First-principles data

formula	symmetry	theory	formation enthalpy [eV atom⁻¹]
monoclinic La2Ni5B4	No. 12	r²SCAN	-0.48
triclinic C10H4I2O3	No. 2	r²SCAN+rVV10	-0.12
triclinic Rb2U3O8(IO3)4	No. 2	r²SCAN	-1.78
orthorhombic CaIn2SnBi2	No. 26	r²SCAN+rVV10	-0.24